Computed values

formula	system	functional	remark	result
ZrCp(NMe2)3 adsorbed on fluorinated monoclinic HfO2(-111), with 18.3 F per nm²	coverage 0.76 per nm², intact	rev-vdW-DF2//r2SCAN+rVV10	not checked against measurements; partly dissociated, with a bond stretched by over 18%; the surface is metastable, as it has a lower form; a bond of the surface opens	adsorbate binding energy Eb (more negative = stronger binding) -1.75 eV
AlMe2Cl adsorbed on amorphous SiO2 with 4.1 F per nm²	coverage 0.69 per nm², intact	rev-vdW-DF2//r2SCAN+rVV10	not checked against measurements; one small patch, and a learned potential made the glass; counts from the monomer, though the vapour can be largely dimers; the surface is metastable, as it has a lower form; at best metastable, as a reacted form is lower in r2SCAN+rVV10	adsorbate binding energy Eb (more negative = stronger binding) -0.55 eV
BF3/α-Al2O3(0001) adsorption system, bare surface	coverage 0.73 per nm², intact	ωB97M-V//r2SCAN+rVV10	not checked against measurements; partly dissociated, with a bond stretched by over 18%	adsorbate binding energy Eb (more negative = stronger binding) -1.74 eV
phenol adsorbed on Si(100)-(2×1), with one Cl on each dimer atom	coverage 0.85 per nm², intact	ωB97M-V//r2SCAN+rVV10	not checked against measurements	adsorbate binding energy Eb (more negative = stronger binding) -0.38 eV
trisilylamine adsorbed on 4H-SiC(0001), with one H on each top Si atom	coverage 1.02 per nm², intact	RPBE-D3//r2SCAN+rVV10	not checked against measurements	adsorbate binding energy Eb (more negative = stronger binding) -0.39 eV
NH3 adsorbed on Mo(321) precovered with 9.0 C per nm²	1.11 nm² cell	r2SCAN+rVV10//rev-vdW-DF2	the same calculation in rev-vdW-DF2 missed its lab check on clean surfaces; the surface itself rearranges; the search may have missed a lower arrangement of the layer; may include a further rebuilding of the surface	adsorption energy ΔE_ads (exothermic negative) -1.43 eV; change in E_ads with respect to the pristine surface (positive = less strongly bound) -0.13 eV